A Zn atom (bonded to 4 O at 1.94 to 2.03 Å) in indium zinc oxide (amorphous, 1 In per 5 Zn) (no defects, quench #5) was studied in r2SCAN (remark: such values missed their lab check; a learned potential made the glass), where its quadrupole coupling C_Q of ⁶⁷Zn equals 10.5 MHz and its field-gradient asymmetry η equals 0.37.

A Zn atom (bonded to 5 O and 1 H; to 5 O without the defect; 1.71 Å from the defect) at interstitial H (charge -1; as H on metal; nearest metals Zn at 1.6 Å, Zn at 1.7 Å, Zn at 2.7 Å, Zn at 2.9 Å and Zn at 3.0 Å) in gallium zinc oxide (amorphous, 1 Ga per 5 Zn) was studied in LAK on r2SCAN geometries (remark: such values missed their lab check; a learned potential made the glass; usually not the lowest form at this charge; includes a lasting rearrangement of the glass), where its quadrupole coupling C_Q of ⁶⁷Zn equals -12.5 MHz.